AuAg2Sn (P4/mmm), neutral vacancy on the Ag sublattice (V_Ag), cell size N_atoms = 32 by HSE12s → electronic density of states near the Fermi level (within about 0.4 eV) 0.281 states/eV per atom
Ti2NbAl5 (I4/mmm) by r2SCAN+rVV10+SOC → electronic density of states near the Fermi level (within about 0.4 eV) 0.546 states/eV per atom
Na2BrCl (P4/mmm) by DFT (r2SCAN) (remark: doubtful: the differences between the cells may be largely numerical noise or rounding) → average volume per atom 23.7 Å^3/atom
CaRuP, (100) film, about 12 Å thick (on the ordered crystal's own axes) by hybrid DFT (HSE06) → computed band gap 0.00 eV
YAgSSe (P21) by DFT (PBEsol) → speed of sound (shear waves, polycrystal) 2.304 km/s, θD from elastic constants 272.4 K
ZrTi2NiSi4 (Pm), W dopant on a Zr site (W_Zr), 1-in-4 replacement by PET-OMat-S (machine-learned potential) → substitution energy E_sub 1.77 eV
Pd8AuIn2 (001) surface (Immm), thickness t = 18.0 Å by r2SCAN+SOC (remark: doubtful: it includes the strain energy of another functional's geometry) → E_surf 1.51 J m-2
Ca2Pd4InSb3 (P-4m2), neutral Sb vacancy (4-fold site), 30-atom cell, from the pure elements by rev-vdW-DF2 (remark: doubtful: it includes the strain energy of another functional's geometry) → E_form 1.63 eV
Sc2PdAg (110) surface (P4/mmm), thickness t = 9.4 Å by r2SCAN+D3(BJ)-ATM → work function φ 3.48 eV
LaCu2P2 (101) surface (I4/mmm), thickness t = 11.0 Å by DFT (LDA) → work function φ 5.03 eV
Cd2Zn4S2TeSe3 (C2) by DFT (LDA) → electronic density of states near the Fermi level (within about 0.4 eV) 0.054 states/eV per atom
Sr2Au3Ga (Pmm2), neutral vacancy on the Au sublattice (V_Au) (next to 1 Au and 2 Ga), 24-site supercell, all Δμ = 0 relative to the elemental phases by hybrid DFT (HSE06) (remark: doubtful: it includes the strain energy of another functional's geometry) → E_form 1.37 eV
Ta2Pt3S2Se8 (C2/m) by r2SCAN+D3(BJ) → average volume per atom 21.4 Å^3/atom
Hf4GeC2Bi (11-20) surface (P-6m2), thickness t = 8.3 Å by hybrid DFT (HSE06) (remark: doubtful: it includes the strain energy of another functional's geometry) → E_surf 1.88 J m-2
Zr3TaSe7Te (Cm), neutral Zr interstitial, 36-atom cell by r2SCAN+D3(BJ) → electronic density of states near the Fermi level (within about 0.4 eV) 0.309 states/eV per atom
KIBr6 (P-1), neutral vacancy on the Br sublattice (V_Br) (next to 1 I), cell size N_atoms = 24 by DFT (r2SCAN) → maximum atomic displacement in the host lattice 0.383 Å
SrMnZrN3 (110) surface (P21/m), thickness t = 9.0 Å by hybrid DFT (HSE06) (remark: doubtful) → ionisation energy 3.24 eV
Ti4RuAlN2 (11-20) surface (P-6m2), thickness t = 5.9 Å by hybrid DFT (HSE06) (remark: doubtful: it includes the strain energy of another functional's geometry) → E_surf 2.44 J m-2
CaZn2GaSi, thin (100)-oriented layer, approximately 8 Å thick, indexed in the ordered unit cell, with La on the outermost Ca sites by hybrid DFT (HSE06) (remark: doubtful) → electronic density of states near the Fermi level (within about 0.2 eV) 0.155 states/eV per atom
VTc (110) surface (Pm-3m), thickness t = 6.3 Å by DFT (r2SCAN) → electronic density of states near the Fermi level (within about 0.2 eV) 0.827 states/eV per atom
RhPt2B (100) surface (Pmmn), thickness t = 8.3 Å by SG4 (remark: doubtful: the cells may differ in a second way, such as a distortion that only some of them made, so their differences needn't come from the stated change) → work function φ 5.15 eV
Mn2CoGa (F-43m), As dopant on a Ga site (As_Ga), 1-in-8 replacement by DFT (r2SCAN) → electronic density of states near the Fermi level (within about 0.4 eV) 0.335 states/eV per atom, spin polarisation near the Fermi level 22.23 %, net μ_spin per cell 66 μB, maximum atom-resolved spin moment 3.734 μB
MnIr5 (010) surface (Cmmm), thickness t = 5.7 Å by hybrid DFT (HSE06) → magnetic moment 0.41 μ_B/atom
NpSeO5 (P21/m), 2D form, layer count 2 by HSE06+D3(BJ) (remark: doubtful: the result may owe much to the strain of another method's geometry) → ionisation energy 7.91 eV